Calculated properties

## NaBiSSe (11$\bar{2}$0) surface (#160), 8.2 Å film
DFT (PBEsol) results
electron affinity: 3.18 eV

## TiTaGe$_{2}$ (#38)
DFT (PBEsol) results
density of states within about 0.2 eV of the Fermi level: 0.476 states/eV per atom
mean Fermi velocity: 5.795 10⁵ m/s
shear modulus (Hill average): 48.19 GPa
Young's modulus (Hill average): 131.1 GPa
Poisson's ratio (Hill average): 0.360
longitudinal speed of sound in a polycrystal: 4.787 km/s

## Cd$_{3}$Se$_{2}$Te (#36)
DFT (r2SCAN) results
volume: 30.9 Å³ per atom

## InGa$_{2}$Sb$_{3}$ (#44)
PET-MAD-S 1.6 (machine-learned potential) results
lowest optical phonon at the zone centre (negative if imaginary): 49.98 cm⁻¹

## CdScInO$_{4}$ (11$\bar{2}$0) surface (#160), 8.7 Å film
DFT (PBE) results
ionization potential: 5.48 eV

## PbRu$_{3}$O$_{8}$ (#65), neutral vacant oxygen site (VO) (next to 1 O, 1 Pb and 2 Ru), 24-atom cell, from the pure elements
MACE-MPA-0 (machine-learned potential) results
formation energy: 1.94 eV

## MgAl$_{5}$ (0 1 0) surface (#12), 7.3 Å film
DFT (PBEsol) results
mean distance to the nearest neighbour: 2.790 Å
distance between the film's outermost nuclei: 6.156 Å
shortest distance between two atoms: 2.745 Å

## Sc$_{2}$O$_{3}$ (scandium sesquioxide) (#167), (0001) slab, 4.7 Å film
DFT (PBEsol) results
theoretical band gap: 2.49 eV
measured: bulk Sc2O3 (Ia-3): band gap 5.9 eV (single crystal)

## VCoSi (#216), arsenic substituting for silicon ($\mathrm{As_{Si}}$), 1 in 8
DFT (PBE) results
substitution energy: 0.48 eV

## NaPtInPb (1 1 0) surface (#216), 7.3 Å film
DFT (PBEsol) results
surface energy: 0.34 J/m²

## diamond cubic Si (Fd-3m), In substituting for Si, 1 in 32
DFT (PBE) results
lattice constant a: 5.502 Å
mean distance from the doped site to its 4 nearest neighbours: 2.550 Å
change in volume per atom: 1.822 %

## NbWTe3S, 2D slab
WC results
remark: doubtful
density of states within about 0.4 eV of the Fermi level: 0.533 states/eV per atom